{"formula": "RbSrDyCl6", "sg": "P-31c", "xc": "r²SCAN+rVV10", "electron density of states mass [m_e]": 7.8, "effective density of conduction states at 300 K [per cm³]": 5.5e+20, "distance to the next conduction band [eV]": 0.00, "hole mass [m_e]": 8.7, "hole density of states mass [m_e]": 16, "effective density of valence states at 300 K [per cm³]": 1.6e+21}
{"formula": "AlBa2Cr2F11", "sg": "P3_2", "xc": "r²SCAN+U", "electron density of states mass [m_e]": 8.4, "effective density of conduction states at 300 K [per cm³]": 6.1e+20, "distance to the next conduction band of its spin [eV]": 0.00, "distance to the conduction bottom of the other spin [eV]": 0.09, "hole density of states mass [m_e]": 31, "effective density of valence states at 300 K [per cm³]": 4.2e+21}
{"formula": "δ-Ga2O3", "xc": "r²SCAN", "electron density of states mass [m_e]": 0.26, "effective density of conduction states at 300 K [per cm³]": 3.3e+18, "distance to the next conduction band [eV]": 3.92, "hole mass [m_e]": 3.1, "hole density of states mass [m_e]": 13, "effective density of valence states at 300 K [per cm³]": 1.2e+21}
{"formula": "AgLaO8W2", "sg": "P-1", "xc": "r²SCAN", "electron density of states mass [m_e]": 2.9, "effective density of conduction states at 300 K [per cm³]": 1.2e+20, "distance to the next conduction band [eV]": 0.61, "hole mass [m_e]": 1.7, "hole density of states mass [m_e]": 2.1, "effective density of valence states at 300 K [per cm³]": 7.5e+19}
{"formula": "C3H4BrN3O3Pb", "sg": "Pna2_1", "xc": "r²SCAN+rVV10", "electron density of states mass [m_e]": 10, "effective density of conduction states at 300 K [per cm³]": 8.5e+20, "distance to the next conduction band [eV]": 0.00, "hole mass [m_e]": 2.2, "hole density of states mass [m_e]": 4.9, "effective density of valence states at 300 K [per cm³]": 2.7e+20}
{"formula": "Tl5AcS4", "sg": "C2/m", "xc": "r²SCAN+rVV10", "electron density of states mass [m_e]": 0.94, "effective density of conduction states at 300 K [per cm³]": 2.3e+19, "distance to the next conduction band [eV]": 0.80, "hole mass [m_e]": 0.37, "hole density of states mass [m_e]": 0.51, "effective density of valence states at 300 K [per cm³]": 9.1e+18}
{"formula": "Rb(UO2)2(C2O4)2(OH)·2H2O", "sg": "P2_1/m", "xc": "r²SCAN+U", "electron density of states mass [m_e]": 45, "effective density of conduction states at 300 K [per cm³]": 7.6e+21, "distance to the next conduction band [eV]": 0.00, "hole mass [m_e]": 3.8, "hole density of states mass [m_e]": 8.3, "effective density of valence states at 300 K [per cm³]": 6e+20}
{"formula": "BeF12Li6Zr", "sg": "I4_1/amd", "xc": "r²SCAN", "electron density of states mass [m_e]": 33, "effective density of conduction states at 300 K [per cm³]": 4.7e+21, "distance to the next conduction band [eV]": 0.00, "hole mass [m_e]": 16, "hole density of states mass [m_e]": 20, "effective density of valence states at 300 K [per cm³]": 2.3e+21}